Computed values

Within HSE06-D3(BJ)//r²SCAN+rVV10, the etch reaction ZnF2(s) + 2 THF(g) → ZnF2(THF)2(g) of bulk ZnF2 [P42/mnm] (remark: only r2SCAN+rVV10 has a lab check's verdict) is found to have an overall reaction energy, normalised to the number of atoms removed of 1.07 eV.

The etch reaction CuCl(s) + H(Me2amd)(g) → Cu(Me2amd)(g) + HCl(g) (Me2amd = N,N'-dimethylacetamidinate) of CuCl(s) [F-43m] was studied in r²SCAN+rVV10, where its overall reaction energy, normalised to the number of atoms removed equals 3.57 eV.

The reaction Hf* + 4 F* + 4 Al(CH3)3(g) → Hf vacancy + Hf(CH3)4(g) + 4 AlF(CH3)2(g) at a top Hf atom (originally bonded to 6 F) on HfF4(-111) facet (lateral cell area of 1.78 nm²) was studied in r²SCAN+rVV10 (remark: this method missed its lab check on which materials etch), where its overall reaction energy, normalised to the number of atoms removed equals 4.13 eV.

Within ωB97M-V//r²SCAN+rVV10, the reaction Al* + 3 F* + 2 HCOOH(g) → Al vacancy + AlF(HCOO)2(g) + 2 HF(g) at a top Al atom (originally bonded to 6 F) on 6-fold site of α-AlF3(01-12) (lateral cell area of 1.92 nm²) (remark: r2SCAN+rVV10 missed its lab check on which materials etch) is found to have an overall reaction energy, normalised to the number of atoms removed of 5.31 eV.

Within ωB97M-V//r²SCAN+rVV10, the etch reaction SnF4(s) + 4 NH3(g) → Sn(NH2)4(g) + 4 HF(g) of SnF4(s) [I4/mmm] (remark: only r2SCAN+rVV10 has a lab check's verdict) is found to have an overall reaction energy, normalised to the number of atoms removed of 3.99 eV.

Within rev-vdW-DF2//r²SCAN+rVV10, the reaction Ga* + 3 F* + 2 CF3COOH(g) → Ga vacancy + GaF(CF3COO)2(g) + 2 HF(g) at a top Ga atom (originally bonded to 5 F) on GaF3(01-12) at its fivefold site (lateral cell area of 2.01 nm²) (remark: r2SCAN+rVV10 missed its lab check on which materials etch) is found to have an overall reaction energy, normalised to the number of atoms removed of 3.43 eV.

Within rev-vdW-DF2//r²SCAN+rVV10, the reaction Hf* + 4 F* + HNMe2(g) → Hf vacancy + HfF3(NMe2)(g) + HF(g) at a top Hf atom (originally bonded to 6 F) on glassy HfOF2 (lateral cell area of 1.39 nm²) (remark: r2SCAN+rVV10 missed its lab check on which materials etch; one site of one small amorphous model) is found to have an overall reaction energy, normalised to the number of atoms removed of 3.31 eV.

Within rev-vdW-DF2//r²SCAN+rVV10, the reaction Pb* + 2 F* + 2 HNMe2(g) → Pb vacancy + Pb(NMe2)2(g) + 2 HF(g) at a top Pb atom (originally bonded to 7 F) on beta-PbF2 (111) (lateral cell area of 1.35 nm²) (remark: r2SCAN+rVV10 missed its lab check on which materials etch; may include a rearrangement of the surface; the vacancy's form may be peculiar to r2SCAN+rVV10) is found to have an overall reaction energy, normalised to the number of atoms removed of 4.96 eV.

Within ωB97M-V//r²SCAN+rVV10, the reaction Cd* + 2 F* + H(Me2amd)(g) → Cd vacancy + CdF(Me2amd)(g) + HF(g) (Me2amd = N,N'-dimethylacetamidinate) at a top Cd atom (originally bonded to 7 F) on CdF2(111) facet (lateral cell area of 1.50 nm²) (remark: r2SCAN+rVV10 missed its lab check on which materials etch) is found to have an overall reaction energy, normalised to the number of atoms removed of 4.57 eV.

Within HSE06-D3(BJ)//r²SCAN+rVV10, the reaction Ca* + 2 HCl(g) + 2 NH3(g) → Ca vacancy holding 2 H + CaCl2(NH3)2(g) at a top Ca atom (originally bonded to 5 O) on bare CaO(100) (1.37 nm² cell) (remark: not checked against measurements) is found to have an overall reaction energy, normalised to the number of atoms removed of -1.74 eV.

The reaction Ba* + 2 F* + 2 HNMe2(g) → Ba vacancy + Ba(NMe2)2(g) + 2 HF(g) at a top Ba atom (originally bonded to 7 F) on BaF2(111) facet (lateral cell area of 1.48 nm²) was studied in ωB97M-V//r²SCAN+rVV10 (remark: r2SCAN+rVV10 missed its lab check on which materials etch), where its overall reaction energy, normalised to the number of atoms removed equals 9.66 eV.

The etch reaction ZnCl2(s) + SMe2(g) → ZnCl2(SMe2)(g) of ZnCl2(s) [Pna21] was studied in r²SCAN+rVV10, where its overall reaction energy, normalised to the number of atoms removed equals 0.73 eV.

The reaction Zr* + 4 F* + 4 CH3COOH(g) → Zr vacancy + Zr(CH3COO)4(g) + 4 HF(g) at a top Zr atom (originally bonded to 6 F; already out on the surface, 6.4 Å from its lattice site) on fluorinated (-111)-oriented slab of monoclinic ZrO2 with 18.0 × 10¹⁴ fluorine atoms per cm² (1.33 nm² cell of a rebuilt version of the surface) was studied in rev-vdW-DF2//r²SCAN+rVV10 (remark: r2SCAN+rVV10 missed its lab check on which materials etch; the surface has many rebuilt forms, and lower ones may exist; the surface is metastable, as it has a lower form), where its overall reaction energy, normalised to the number of atoms removed equals 2.67 eV.

The reaction Ti* + 4 F* + H2(g) → Ti vacancy + TiHF3(g) + HF(g) at a top Ti atom (originally bonded to 4 O and 2 F) on fluorinated anatase TiO2(101) at 10.3 F/nm² (lateral cell area of 1.16 nm²) was studied in ωB97M-V//r²SCAN+rVV10 (remark: r2SCAN+rVV10 missed its lab check on which materials etch), where its overall reaction energy, normalised to the number of atoms removed equals 5.38 eV.

The etch reaction CuCl2(s) + HNMe2(g) → CuCl(NMe2)(g) + HCl(g) of CuCl2(s) [C2/m] was studied in HSE06-D3(BJ)//r²SCAN+rVV10 (remark: only r2SCAN+rVV10 has a lab check's verdict), where its overall reaction energy, normalised to the number of atoms removed equals 2.21 eV.

The reaction Fe* + 3 F* + 2 Hhfac(g) → Fe vacancy + FeF(hfac)2(g) + 2 HF(g) at a top Fe atom (originally bonded to 5 F) on FeF3(01-12) at its fivefold site (lateral cell area of 1.33 nm²) was studied in rev-vdW-DF2//r²SCAN+rVV10 (remark: r2SCAN+rVV10 missed its lab check on which materials etch), where its overall reaction energy, normalised to the number of atoms removed equals 2.91 eV.

Within ωB97M-V//r²SCAN+rVV10, the etch reaction HfF4(s) + en(g) → HfF4(en)(g) (en = ethylenediamine) of bulk HfF4 [C2/c] (remark: only r2SCAN+rVV10 has a lab check's verdict) is found to have an overall reaction energy, normalised to the number of atoms removed of 0.74 eV.

Within RPBE//r²SCAN+rVV10, the reaction In* + 3 F* + NMe3(g) → In vacancy + InF3(NMe3)(g) at a top In atom (originally bonded to 3 O and 3 F) on fluorinated bixbyite In2O3(111) with 3.4 F/nm² (lateral cell area of 1.78 nm²) (remark: not checked against measurements) is found to have an overall reaction energy, normalised to the number of atoms removed of 2.68 eV.

Within r²SCAN+rVV10, the reaction Co* + 2 Cl* + 2 Hacac(g) → Co(acac)2(g) + 2 HCl(g) at the added Co atom (originally bonded to 4 Cl) on CoCl2(10-14) with a single extra CoCl2 formula unit (lateral cell area of 1.49 nm²) (remark: this method missed its lab check on which materials etch; another spin state is close in energy) is found to have an overall reaction energy, normalised to the number of atoms removed of 0.84 eV.

The reaction Ni* + 2 Cl* + HBr(g) → NiClBr(g) + HCl(g) at the added Ni atom (originally bonded to 4 Cl) on NiCl2(10-14) with one added NiCl2 unit (1.44 nm² cell) was studied in ωB97M-V//r²SCAN+rVV10 (remark: r2SCAN+rVV10 missed its lab check on which materials etch), where its overall reaction energy, normalised to the number of atoms removed equals 1.34 eV.

Within HSE06-D3(BJ)//r²SCAN+rVV10, the reaction Hf* + 4 Cl* + 4 CH3COOH(g) → Hf vacancy + Hf(CH3COO)4(g) + 4 HCl(g) at a top Hf atom (originally bonded to 4 O and 3 Cl) on chlorinated m-HfO2(-111) with 9.2 Cl/nm² (lateral cell area of 1.31 nm²) (remark: r2SCAN+rVV10 missed its lab check on which materials etch; includes the strain of a crowded layer; may include a rearrangement of the surface) is found to have an overall reaction energy, normalised to the number of atoms removed of 1.74 eV.

Within HSE06-D3(BJ)//r²SCAN+rVV10, the etch reaction LaCl3(s) + 3 HNMe2(g) → La(NMe2)3(g) + 3 HCl(g) of bulk LaCl3 [P63/m] (remark: only r2SCAN+rVV10 has a lab check's verdict) is found to have an overall reaction energy, normalised to the number of atoms removed of 8.05 eV.

Within rev-vdW-DF2//r²SCAN+rVV10, the etch reaction Fe(s) + 2 HCl(g) + 2 CO(g) → FeCl2(CO)2(g) + H2(g) of Fe(s) [Im-3m] (remark: not checked against measurements) is found to have an overall reaction energy, normalised to the number of atoms removed of -0.84 eV.

Within rev-vdW-DF2//r²SCAN+rVV10, the reaction Sc* + 3 F* + NMe3(g) → Sc vacancy + ScF3(NMe3)(g) at a top Sc atom (originally bonded to 5 F) on ScF3(100) at its fivefold site (lateral cell area of 1.62 nm²) (remark: not checked against measurements; includes a rearrangement of the surface; the vacancy's form may be peculiar to r2SCAN+rVV10) is found to have an overall reaction energy, normalised to the number of atoms removed of 3.45 eV.